Simulation summary

At the DD-RSH-CAM level, substitutional calcium on the indium site (CaIn) in indium(III) antimonide-I shows a Ca–Sb nearest-neighbour bond length for charge -1 of 3.01 Å and a Ca off-site displacement, q = -1 of 2.37 Å.
According to PBEsol ΔSCF on HSE06+D3(BJ) geometries, an S atom (bonded to 3 Mo at 2.39 to 2.40 Å; 2.9 Å from the defect's centre; 1.5 Å into the monolayer MoS2 from the interface) at an O vacancy (charge +2; 1.1 Å into the amorphous HfO2 from the interface) in a stack of amorphous HfO2/monolayer MoS2 stack (remark: atoms' shifts narrowly missed their lab check; one small model of the interface; the defect has rebonded away from its first site) has a S 2p core-level shift vs. the average line in pristine monolayer MoS2 of 0.15 eV, an initial-state part of the S 2p shift (relative to the mean line inside the monolayer MoS2 without the defect) of 0.18 eV and a final-state (screening) part of the S 2p shift (relative to the mean line inside the monolayer MoS2 without the defect) of -0.03 eV.
According to r2SCAN ΔSCF on HSE06 geometries, an O atom (bonded to 4 Al at 1.87 to 2.20 Å; 4.7 Å from the defect's centre; 4.0 Å into the amorphous Al2O3 from the interface at the C face (000-1) of 4H-SiC) at an O vacancy (charge +2; 1.8 Å into the amorphous Al2O3 from the interface at the C face (000-1) of 4H-SiC) in a stack of 4H-SiC(0001) with an overlayer of Al2O3 (remark: atoms' shifts narrowly missed their lab check; one small model of the interface; includes a wider rearrangement of the stack; atoms move off their sites) has an O 1s core-level shift relative to the same atom in the defect-free structure of 1.80 eV.
At the r²SCAN level, an O atom (bonded to 2 In and 2 Ga at 1.97 to 2.19 Å) in In-Ga-O in the amorphous phase (In:Ga at. ratio 2:1) (sample 5, generated by quenching, no defect introduced) (remark: such values missed their lab check; a learned potential made the glass) shows a ¹⁷O quadrupolar coupling constant C_Q of 3.01 MHz and a η (EFG) of 0.72.
At the RPBE//rev-vdW-DF2 level, SiH4(ads) on Mo3Si(110) (Si-term., 3.7 N(CH3)2/nm² preadsorbed) (slab area 1.35 × 10⁻¹⁴ cm² per cell) (remark: the same calculation in rev-vdW-DF2 missed its lab check on clean surfaces; the search may have missed a lower arrangement of the layer) shows an E_ad (negative = bound) of -0.35 eV and a shift in adsorption energy vs. the clean surface (positive if weaker) of 0.49 eV.
At the transition-state theory on rev-vdW-DF2//r2SCAN+rVV10 level, the reaction Si-H* + Al(OMe)3 → Si-Al(OMe)2* + MeOH (ligand exchange on a hydrogen-ended surface) on Si(100)-(2×1), with one H on each dimer atom (1.18 nm² cell) (remark: not checked against measurements; the products lie above the transition state) shows a common logarithm of the rate coefficient in s⁻¹ for reaction from the adsorbed state at T = 100 °C of 2.2, a common logarithm of the rate coefficient in s⁻¹ for reaction from the adsorbed state at T = 200 °C of 4.5, a common logarithm of the rate coefficient in s⁻¹ for reaction from the adsorbed state at T = 300 °C of 6.0 and a common logarithm of the rate coefficient in s⁻¹ for reaction from the adsorbed state at T = 400 °C of 7.1.
According to r²SCAN, substitutional indium on the aluminum site (InAl) in sapphire (aluminium oxide) (spin state with total moment 1 μB for defect charge -1 and 0 μB for defect charge -2) (remark: one charge is never the lowest (negative U); such barriers missed their lab check, and real ones can be far lower) has a height of the crossing point above the initial-state minimum in the configuration coordinate diagram, electron capture at q = -1 of 0.11 eV and a Marcus-theory energy barrier to electron capture, initial charge -1 of 0.11 eV.
At the HSE06 level, substitutional cobalt on the titanium site (CoTi) in anatase titania (charge 0, spin 1/2, about C2v symmetry, nucleus: Co with 6 O at 1.77 to 1.92 Å, part of the defect and with the most spin) (remark: not checked against measurements; a lower, rearranged state exists) shows a quadrupolar coupling constant C_Q of ⁵⁹Co of -153 MHz and a quadrupole asymmetry parameter of 0.37.